crystal & system & functional & remark & result \\
\hline
bare Ru(0001) slab & reaction Ti(NMe2)4 → Ti(NMe2)3* + NMe2* (Ti(NMe2)4 = tetrakis(dimethylamido)titanium) at a full inhibitor layer of (dimethylamino)trimethylsilane (bound by SiMe3(NMe2) → SiC5H14N* + ½ H2; 1.9 per nm²), cell footprint 1.57 nm² & rev-vdW-DF2//r²SCAN+rVV10 & not checked against measurements; the inhibitors move aside, over an unknown barrier; the top may be a constrained point on the way into the layer & transition-state energy (relative to the separated reactants) 0.63 eV; shift of the transition-state energy by the inhibitor (inhibited less uninhibited surface, each at its best site) 2.93 eV \\
a-SiO2 with an OH site density of 4.1 sites/nm² & reaction [C4H6O2]H* + RuO4 → [C4H6O2]ORuO2(OH)* at a full inhibitor layer of butanoic acid (bound by nPrCOOH + OH* → C4H7O2* + H2O; 3.4 per nm²), less one molecule per cell,, cell footprint 1.45 nm² & HSE06-D3(BJ)//r²SCAN+rVV10 & not checked against measurements; its electronic state is in doubt; one patch of a glass that a learned potential made; the slab has a lower form & transition-state energy (relative to the separated reactants) 0.60 eV; activation barrier (from the adsorbed state) 1.11 eV \\
a-Al2O3 with an OH site density of 7.2 sites/nm² & reaction [C4H9O3P]H* + MoO2Cl2 → [C4H9O3P]MoOCl2(OH)* at a full inhibitor layer of butylphosphonic acid (bound by BuPO3H2 + OH* → PC4H10O3* + H2O; 5.4 per nm²), cell footprint 1.11 nm² & HSE06-D3(BJ)//r²SCAN+rVV10 & not checked against measurements; an unconfirmed saddle; one patch of a glass that a learned potential made; the reference layer relaxed to a lower form; the slab has a lower form & transition-state energy (relative to the separated reactants) 0.93 eV; activation barrier (from the adsorbed state) 1.39 eV \\
a-SiCN:H (39 at.% H, Si36N22C28H54) & reaction Si-N + NH3 → Si-NH2 + H-N of one molecule with one Si-N bond, one 1.77 Å bond picked for low TS energy and forming Si–N–Si angles of 118° and 122°, with 3 N and 1 C on the attacked Si and 3 Si on the leaving N & rev-vdW-DF2 on r²SCAN+rVV10 geometries & barely checked against measurements; the glass is a bond-switching model; probably about 0.2 eV too low, to judge by coupled cluster on molecules & transition-state energy (relative to the free gas and the empty glass) 0.82 eV; activation barrier (from the molecule's lowest state beside the bond) 1.21 eV \\
bare W(110) slab & reaction Hf(OtBu)4 → C16H35HfO4* + H* (by C-H scission; Hf(OtBu)4 = tetrakis(tert-butoxo)hafnium) at a full inhibitor layer of pyridine (bound by pyridine → C5H4N* + ½ H2; 4.7 per nm²), less one molecule per cell,, cell footprint 1.48 nm² & rev-vdW-DF2//r²SCAN+rVV10 & not checked against measurements; the inhibitors move aside, over an unknown barrier & transition-state energy (relative to the separated reactants) 0.49 eV; activation barrier (from the adsorbed state) 1.63 eV; shift of the transition-state energy by the inhibitor (inhibited less uninhibited surface, each at its best site) 2.71 eV; reaction energy (from the separated reactants to the adsorbed products) 0.14 eV \\
bare C54-TiSi2(001) & reaction Ru(cymene)(chd) → C16H21Ru* + H* (by C-H scission; Ru(cymene)(chd) = (1,3-cyclohexadiene)(p-cymene)ruthenium), 1.57 nm² cell & optB88-vdW//r²SCAN+rVV10 & r2SCAN+rVV10 missed its lab check on barriers; a higher saddle may lie on the way; the slab has a lower form & transition-state energy (relative to the separated reactants) -2.56 eV \\
carbon-doped oxide (SiCOH) with two CH3 for every three Si (amorphous Si27C18O45H54 model) & reaction Si-CH3 + NH3 → Si-NH2 + CH4 of one molecule with one Si-CH3 bond, averaged over 3 representative bonds & rev-vdW-DF2 on r²SCAN+rVV10 geometries & barely checked against measurements; the glass is a bond-switching model; probably about 0.2 eV too low, to judge by coupled cluster on molecules & transition-state energy (relative to the free gas and the empty glass) 2.24 eV; activation barrier (from the molecule's lowest state beside the bond) 2.46 eV \\
amorphous Si3N4, surface groups: 4.3 NH2/nm² + 4.3 NH/nm² & reaction N-H* + MoCl5 → N-MoCl4* + HCl at a full inhibitor layer of benzoic acid (bound by PhCOOH + NH2* → C7H5O2* + NH3; 4.3 per nm²), less one molecule per cell,, cell footprint 1.16 nm² & HSE06-D3(BJ)//r²SCAN+rVV10 & not checked against measurements; its edge-sharing tetrahedra may be unusually reactive; one patch of a glass that a learned potential made; the slab has a lower form & transition-state energy (relative to the separated reactants) 1.20 eV; shift of the transition-state energy by the inhibitor (inhibited less uninhibited surface, each at its best site) 2.46 eV; reaction energy (from the separated reactants to the adsorbed products) 0.74 eV; reaction energy (from the separated reactants to the separated products) -0.22 eV \\
bare Mo(110) slab & reaction Mo-[C3H7Si]* + MoCl5 → Mo-MoCl4* + [C3H7Si]Cl at a full inhibitor layer of trichloro(propyl)silane (bound by Si(nPr)Cl3 → SiC3H7* + 3 Cl*; 2.0 per nm²), cell footprint 1.54 nm² & rev-vdW-DF2//r²SCAN+rVV10 & not checked against measurements; a higher saddle may lie on the way; from a constrained structure, not a true saddle & transition-state energy (relative to the separated reactants) -0.67 eV; activation barrier (from the adsorbed state) 1.05 eV \\
a-TiO2 with an OH site density of 4.1 sites/nm² & reaction O-H* + Ru(tmm)(CO)3 → O-Ru(CO)3(tmm·H)* (Ru(tmm)(CO)3 = tricarbonyl(trimethylenemethane)ruthenium) at a full inhibitor layer of butylphosphonic acid (bound by BuPO3H2 + OH* → PC4H10O3* + H2O; 3.4 per nm²), cell footprint 1.46 nm² & HSE06-D3(BJ)//r²SCAN+rVV10 & not checked against measurements; from a constrained structure, not a true saddle; one patch of a glass that a learned potential made & transition-state energy (relative to the separated reactants) 5.24 eV; activation barrier (from the adsorbed state) 5.99 eV; shift of the transition-state energy by the inhibitor (inhibited less uninhibited surface, each at its best site) 5.02 eV \\
amorphous HfO2 with 6.7 OH per nm² & reaction O-H* + HfI4 → O-HfI3* + HI at a full inhibitor layer of bis(dimethylamino)dimethylsilane (bound by SiMe2(NMe2)2 + H* → SiC4H12N* + C2H7N; 1.7 per nm²), 1.19 nm² cell & ωB97M-V//r²SCAN+rVV10 & not checked against measurements; an unconfirmed saddle; one patch of a glass that a learned potential made; other bonds change too & transition-state energy (relative to the separated reactants) -1.44 eV; shift of the transition-state energy by the inhibitor (inhibited less uninhibited surface, each at its best site) 0.81 eV \\
phosphosilicate glass with one P to eight Si (modelled as Si32P4O74) & reaction Si-O + HF → Si-F + H-O of one molecule with one Si-O bond, at one 1.63 Å bond picked for a low transition state, with the attacked Si bonded to 4 O, and the leaving O to 2 Si at an angle of 127° to the bond & PBE0-D3(BJ) on r²SCAN+rVV10 geometries & barely checked against measurements; the glass is a bond-switching model; probably about 0.2 eV too low, to judge by coupled cluster on molecules & transition-state energy (relative to the free gas and the empty glass) 0.56 eV; activation barrier (from the molecule's lowest state beside the bond) 0.96 eV \\